Calculated properties

At the DFT-r2SCAN level, Ti on Hf's site next to interstitial N in monoclinic HfO2 (space group P21/c) (net spin 0 μB at charge -1 and 1 μB at charge -2, in a metastable form at charge -2) (remark: one charge is never the lowest (negative U); one vibration describes it poorly; the host also self-traps holes; such values missed their lab check) shows a spectral width of the emission at T = 0 K (h⁺ capture, initial q = -2) of 0.41 eV.
According to DD-PBE0 on HSE06 geometries, the lithium-yttrium pair (LiAl–YAl) in AlN (charge -1, spin 1/2, about Cs symmetry, nucleus: Al with 4 N at 1.84 to 1.91 Å, 4.67 Å from the atom with the most spin, mean of 2 alike) (remark: the isotropic part lacks core polarization) has an isotropic hyperfine parameter a for ²⁷Al of 1.80 MHz and a ²⁷Al dipolar hyperfine coupling b (A∥ = a_iso + 2b) of 0.99 MHz.